Simulation summary

Compound; Space group; Theory; Reflectance (450 nm) [%]; Reflectance (550 nm) [%]; Reflectance (633 nm) [%]; Reflectance (650 nm) [%]
MgTiCuIn; P4mm; r2SCAN; 56; 53; 56; 55
MgNi6Si6; P6/mmm; r2SCAN; 43; 45; 53; 54
NiCu2; Cmcm; r2SCAN; 59; 63; 63; 64
V4N3; I4/mmm; r2SCAN; 58; 62; 61; 61